{"formula": "Cs2SrMnBr6", "sg": "P-3m1", "xc": "r²SCAN+rVV10", "average electron effective mass [mₑ]": 1.65}
{"formula": "RbTaSBr4", "sg": "C2", "xc": "r²SCAN+D3(BJ)", "average electron effective mass [mₑ]": 1.24}
{"formula": "Zn3As2O8", "sg": "P-1", "xc": "PBEsol", "average electron effective mass [mₑ]": 0.32}
{"formula": "ordered Zn0.25Cd0.5Hg0.25S", "sg": "P-42m", "xc": "PBEsol", "average electron effective mass [mₑ]": 0.09}
{"formula": "ordered Ga0.6Al0.4As0.8Sb0.2", "sg": "Cm", "xc": "HISS", "average electron effective mass [mₑ]": 0.36}
{"formula": "Zr2CN4", "sg": "P-3m1", "xc": "HSE06", "average electron effective mass [mₑ]": 0.71}
{"formula": "B6NP5", "sg": "Pmm2", "xc": "r²SCAN+D3(BJ)-ATM", "average electron effective mass [mₑ]": 0.36}
{"formula": "Sr3Bi2S4Te2", "sg": "R-3m", "xc": "mTASK", "average electron effective mass [mₑ]": 0.30}
{"formula": "NaBe4As3", "sg": "P4/mmm", "xc": "r²SCAN", "average electron effective mass [mₑ]": 0.41}
{"formula": "Be2Si2PAs3", "sg": "C2", "xc": "r²SCAN", "average electron effective mass [mₑ]": 0.39}
{"formula": "AgZnSH", "sg": "R-3m", "xc": "MS0", "remark": "doubtful", "average electron effective mass [mₑ]": 0.50}
{"formula": "NbOCl2Br", "sg": "C2/m", "xc": "rVV10", "average electron effective mass [mₑ]": 1.21}
{"formula": "ordered Mg0.5Cd0.5SiAs2", "sg": "I-4", "xc": "PBEsol", "average electron effective mass [mₑ]": 0.12}
{"formula": "Be2Zn2STe3", "sg": "Pmm2", "xc": "GLLB-SC", "remark": "doubtful", "average electron effective mass [mₑ]": 0.32}
{"formula": "Rb4AuBr3", "sg": "Cmmm", "xc": "LDA (VWN)", "average electron effective mass [mₑ]": 0.59}
{"formula": "Rb2K2Sr3CaBi4", "sg": "Fmm2", "xc": "optB88-vdW", "average electron effective mass [mₑ]": 0.15}